Calculated properties

compound  case  functional  mean Born effective charge on Zr atoms [e]  mean Born effective charge on O atoms [e]  mean Born effective charge on C atoms [e]
C-doped tetragonal (P42/nmc) ZrO2 with C on 3.12% of anion sites and charge-compensating O vacancies on 3.12% of O sites  supercell of Zr32C2O60, σ_ij = 0 for all components  r²SCAN+rVV10  5.40  -2.76  -3.62